DFT results

Q: What does r2SCAN give for Sr5Sn2 (C2/c)?
A: The stiffness matrix element C44 is 17.1 GPa, the stiffness matrix element C55 is 16.9 GPa, the stiffness matrix element C66 is 15.1 GPa, the stiffness matrix element C15 is 2.9 GPa, the stiffness matrix element C25 is -1.2 GPa and the stiffness matrix element C35 is 7.3 GPa.